Calculated properties

According to rev-vdW-DF2//r2SCAN+rVV10, the reaction OH(surface) + 1/2 Cl2(g) → Cl(surface) + 1/2 O2(g) + 1/2 H2(g) on OH-covered m-ZrO2(001) with 7.5 nm⁻² bridge-bonded OH, after one-for-one Cl-for-OH exchange of 0.9 OH nm⁻² (periodic surface cell, 1.07 nm² in area) (remark: not checked against measurements) has a mean reaction energy (from zero up to this coverage) of 1.57 eV.
At the PBEsol level, diffusion of the pair of substitutional As and a vacancy on Si sites along the Σ19 (331)[1-10] symmetric tilt grain boundary in diamond-cubic Si (charge 0) (remark: not checked against measurements) shows a segregation energy from the same defect in bulk Si (negative if bound) of -0.93 eV.
According to optB88-vdW//rev-vdW-DF2, the reaction Ru(CH2CHCH2)2(cod)* → Ru(CH2CHCH2)(CH2CCH2)(cod)* + H* on Ru(0001) precovered with 10.1 H per nm² (1.59 nm² cell, cod: 1,5-cyclooctadiene) (remark: the same calculation in rev-vdW-DF2 missed its lab check on clean surfaces' barriers; the search may have missed a lower arrangement of the layer) has an activation barrier from the adsorbed reactant of 0.99 eV.
At the LC-ωPBE-D3(BJ)/SMD//B3LYP-D4 with no outer waters level, the aqueous conversion of [Sr(C2O4)(OH)(H2O)5]⁻ (distorted dodecahedral, singlet, ligand bound by 2 carboxyl O) to [Sr(C2O4)(OH)(H2O)4]⁻ (capped trigonal prismatic, singlet, ligand bound by 2 carboxyl O) (balanced by liquid water; ligand, in any protonation state: oxalate) (remark: not checked against measurements) shows a standard Gibbs energy change at 25 °C of -2.4 kJ/mol.
At the G0W0@ωB97X-D3(BJ)//ωB97X-D3(BJ) level, gaseous VOBr2 (name: dibromooxovanadium) (remark: not checked against measurements) shows a binding energy of occupied level 7 (counted from the highest, with levels of like energy grouped) of 13.0 eV, a binding energy of occupied level 8 (counted from the highest, with levels of like energy grouped) of 13.2 eV, a binding energy of occupied level 9 (counted from the highest, with levels of like energy grouped) of 14.2 eV, a binding energy of occupied level 10 (counted from the highest, with levels of like energy grouped) of 14.3 eV, a binding energy of occupied level 11 (counted from the highest, with levels of like energy grouped) of 24.3 eV and a binding energy of occupied level 12 (counted from the highest, with levels of like energy grouped) of 29.1 eV.
At the r2SCAN+rVV10 level, an N atom (in NH2; bonded to 2 H, and to 2 Cu of the surface) of the adsorbed product of the step NH3 → NH2* + H* (NH3 dissociates at a bond to H) on bare Cu(111) slab (surface coverage 1.14 nm⁻²) (remark: the product may have lower forms) shows a bond length N-H of 1.02 Å, a bond length N-Cu (to the surface) of 1.96 Å and a height above the adsorbate-free surface's top heavy atom of 1.6 Å.
According to HSE06 ΔSCF on r2SCAN+rVV10 geometries, a Cl atom (bonded to Hf, and to Si of the surface; Cl-Hf 2.65 Å, Cl-surface Si 2.21 Å) of intact adsorbed HfCp2Cl2 on dried amorphous SiO2, with strained, exposed Si and 1.4 free OH per nm² (coverage 0.69 per nm²) (remark: not checked against measurements; one small patch, and a learned potential made the glass; the surface is metastable, as it has a lower form) has a core-level Cl 2p3/2 binding-energy shift (relative to Cl bonded to Hf in gaseous HfCp2Cl2) of 1.84 eV.
At the r2SCAN level, W-doped Σ9 (221)[1-10] symmetric tilt grain boundary of fcc Ir (most compressed Ir substitutional site, solute coverage 1/0.89 nm⁻²) (remark: this method missed its lab check) shows a segregation energy from a substitutional site in bulk Ir (negative if bound) of 0.12 eV.
At the RPBE//rev-vdW-DF2 level, Si2H6 adsorbed on Ru/Si-terminated CsCl-type RuSi(110) precovered with 7.2 Cl per nm² (0.97 nm² cell) (remark: the same calculation in rev-vdW-DF2 missed its lab check on clean surfaces; the surface itself rearranges; the layer rearranges into a higher form than its reference, and a lower one may exist; an adsorbate has partly split; it may split as it lands) shows a change in adsorption energy from the clean surface (positive if weaker) of 1.42 eV.
According to HISS, the complex formed by a vacancy on the O sublattice and a N atom occupying an O lattice site in monoclinic gallium sesquioxide (first O site 4-coordinate by Ga, mean 2.01 Å, second O site 4-coordinate by Ga, mean 2.01 Å, spin-only moments 1 μB (charge +2) and 0 μB (charge +1), charge +2 in a higher-lying local minimum) (remark: the host also self-traps holes; from an extrapolated curve; such barriers missed their lab check, and real ones can be far lower) has a classical capture barrier from the configuration-coordinate curves (hole capture at charge +1) of 0.00 eV.
At the r2SCAN-D4/SMD//B3LYP-D4 level, Si–Ge bond cleavage in SiH(GeH3)(OH)-GeH3 (a cluster model of SiGe) by aqueous F⁻ in the presence of NH4⁺ (3 additional explicit water molecules, 1 M preassociated etchant, associative pathway) (remark: this method missed its lab check) shows a Gibbs energy of the reactant complex relative to the separated reactants (25 °C) of 12.5 kJ/mol, a Gibbs energy of the first intermediate relative to the separated reactants (adduct, 25 °C) of 34.3 kJ/mol, a Gibbs energy of the second transition state relative to the separated reactants (Si-Ge breaks, 25 °C) of 48.4 kJ/mol, a Gibbs energy of the second intermediate relative to the separated reactants (with the bond broken and a new group on the center, 25 °C) of 32.1 kJ/mol, a Gibbs energy of the third transition state relative to the separated reactants (H transfer, 25 °C) of 22.5 kJ/mol and a Gibbs energy of the product complex relative to the separated reactants (25 °C) of -54.3 kJ/mol.
At the r2SCAN on HSE06 geometries level, the complex formed by H in an interstitial position and a Sn atom occupying a Ge lattice site in zincblende SiGe (an ordered alloy, charge 0, spin 1/2, about C3v symmetry, nucleus: H with 1 Si at 1.56 Å, part of the defect, 4.41 Å from the atom with the most spin) (remark: this charge is never the stable one; sensitive to the k-mesh) shows a net spin on the atom (in its Voronoi cell) of 0.047 electrons.
According to HSE06-D3(BJ)//r2SCAN+rVV10, the etch reaction CuCl2(s) + CF3COOH(g) → CuCl(CF3COO)(g) + HCl(g) of bulk solid phase of CuCl2 [C2/m] (remark: only r2SCAN+rVV10 has a lab check's verdict) has an overall reaction energy per atom removed of 2.24 eV.
At the PBEsol level, the 8-formula-unit SrTiO3 perovskite supercell with 4 Ba substituted for Sr (one quasi-random cell, (110) film at 0% biaxial strain, space group Cc, pseudocubic axes a ≤ b) (remark: not checked against measurements; for one orientation of the dopants) shows a lattice constant a of 3.942 Å, a lattice constant b of 3.942 Å, a lattice constant c of 3.941 Å, a volume per formula unit of 61.24 Å³, a mean bond angle at the anions that join octahedra of 173.8 degrees and a largest deviation of a cell angle from 90° of 0.1 degrees.
According to r2SCAN ΔSCF on r2SCAN+rVV10 geometries, a surface In atom (bonded to 4 O and F, and to Cl of the adsorbate; 1.2 Å below the adsorbate-free surface's top heavy atom) beside reacted SiMe3Cl (split into C3H9FSi (with F from the slab, with no bond to the surface) and Cl (on In)) on fluorinated bixbyite In2O3(111) with a bridging fluorine density of 3.4 × 10¹⁴ cm⁻² (surface coverage 0.56 nm⁻²) (remark: its lab check passed, but had no case like this; other products may be lower) has a core-level In 3d5/2 binding-energy shift (relative to the substrate's own line) of 0.56 eV, an initial-state part of the In 3d5/2 shift (relative to the substrate's own line) of 0.43 eV and a final-state (screening) part of the In 3d5/2 shift (relative to the substrate's own line) of 0.13 eV.
At the r2SCAN+rVV10 level, a surface Sn atom (bonded to 5 O, and to N of the adsorbate; 1.9 Å below the adsorbate-free surface's top heavy atom) beside the adsorbed product of the step OH* + N2H4 → NHNH2* + H2O on hydroxylated rutile SnO2(110) with terminal OH groups at 4.7 per nm² and bridging OH groups at 4.7 per nm² (surface coverage 0.78 nm⁻²) (remark: the product may have lower forms) shows a shortest bond length Sn-O of 2.07 Å, a longest bond length Sn-O of 2.11 Å and a bond length Sn-N (to the adsorbate) of 2.11 Å.